Simulation summary

| compound | symmetry | system | theory | result |
|---|---|---|---|---|
| wurtzite AlN | - | V(Al)–Ge(Al) center, charge 0, spin 1, about C1 symmetry, nucleus: Al with 4 N at 1.87 to 1.91 Å, 4.6 Å from the atom with the most spin | DD-PBE0 on HSE06 geometries | e²qQ/h of ²⁷Al 4.89 MHz; Voronoi spin population of the atom 0.000 electrons |
| alpha-Al2O3 | R-3c | H(i)–Hf(Al) center, charge -1, spin 1/2, about C1 symmetry, nucleus: Al with 6 O at 1.83 to 2.00 Å, 2.89 Å from the atom with the most spin | HSE06 hybrid DFT | e²qQ/h of ²⁷Al -4.75 MHz; η 0.38; Voronoi spin population of the atom 0.006 electrons; PAW-sphere s spin population of the atom 0.002 electrons; d-projected spin magnetization within the atom's PAW sphere 0.002 electrons |